DFT results

Within PBEsol, a bismuth-for-selenium substitution in a sheet of Ga2SeS (1 in 8) (remark: doubtful) is found to have a WF of 5.51 eV.
Within HSE06, a selenium-for-phosphorus substitution (4-fold site) in Sr3Ag2Zn2P4 in P-3m1, no. 164 (1 in 16) is found to have a DOS near E_F (about ±0.4 eV) of 0.107 states/eV per atom.
Within PBEsol+D3(BJ), a two-dimensional crystal of BiTe2 in C2/m, no. 12 (2 layers) is found to have a CBM depth below vacuum of 3.96 eV.
The (001) surface of Hf2Pt3 in I4/mmm (14.6 Å film) was studied in r2SCAN (remark: doubtful), where its DOS near E_F (about ±0.2 eV) equals 0.772 states/eV per atom.
Within OFR2, a neutral Ru-on-Ir antisite (next to 12 Ir) in RuIr7 in Fm-3m (32-atom cell) is found to have a DOS near E_F (about ±0.4 eV) of 0.963 states/eV per atom.
Within AM05, CsSnF2Br in Cm, no. 8 is found to have a calculated widest gap in the density of states around E_F of 2.867 eV and a calculated electronic gap between occupied and empty levels of 2.867 eV.
Within LDA, a tin-for-bismuth substitution (site 3 of 3) in ScBi3Sb2Te9 in P3m1, no. 156 (1 in 9) is found to have a calculated widest gap in the density of states around E_F of 0.264 eV and a calculated electronic gap between occupied and empty levels of 0.000 eV.
Within HSE06, a neutral vacant thallium site in TlSnCl3 in R-3, no. 148 (30-atom cell) is found to have a calculated widest gap in the density of states around E_F of 3.185 eV, a calculated electronic gap between occupied and empty levels of 0.844 eV, a total spin moment per cell of 1 μ_B and a largest single-site spin moment (m_max) of 0.361 μ_B.